Computed values

Compound & Symmetry & Method & Result \\
\hline
EuHf(BO3)2 & R-3 & r²SCAN & site-projected magnetic moment of Eu 6.79 μ_B \\
MnAsSe4 & C2/m & r2SCAN+rVV10 & site-projected magnetic moment of Mn 3.05 μ_B \\
TiPdP (titanium palladium phosphide) & P-62m & r²SCAN & site-projected magnetic moment of Ti 0.47 μ_B \\
K2Cu(C2O4)2·4H2O & P21/c & r2SCAN+rVV10 & site-projected magnetic moment of Cu 0.67 μ_B \\
RbPdTeO6 & P312 & r²SCAN & site-projected magnetic moment of Pd 0.24 μ_B; site-projected magnetic moment of O 0.11 μ_B \\
Tl3Cr2VSe6 (thallium chromium vanadium selenide) & C2/m & r²SCAN & site-projected magnetic moment of Cr 3.01 μ_B; site-projected magnetic moment of V 2.06 μ_B \\
Ni4CoFeS8 (nickel cobalt iron sulfide) & F-43m & r²SCAN & site-projected magnetic moment of Ni -0.79 μ_B; site-projected magnetic moment of Co 1.99 μ_B; site-projected magnetic moment of Fe 3.06 μ_B \\
Mn3V(PO4)6 & R3 & r2SCAN+U & site-projected magnetic moment of V 0.05 μ_B \\